Computed values

Crystal	Theory	Result
AlSb–GaP1−xSbx (x = 0.8125) heterointerface on a (001) GaSb substrate	HSE06 + SOC	conduction band offset (GaP0.1875Sb0.8125 relative to AlSb) -0.594 eV; valence band offset (AlSb relative to GaP0.1875Sb0.8125) -0.400 eV; calculated band gap Eg of AlSb 1.46 eV; calculated band gap Eg of GaP0.1875Sb0.8125 0.463 eV
HfS3/SnS vdW heterojunction	r2SCAN+rVV10	interlayer binding energy 16.9 meV/Å^2; interface spacing 3.42 Å; interface dipole 0.0474 eV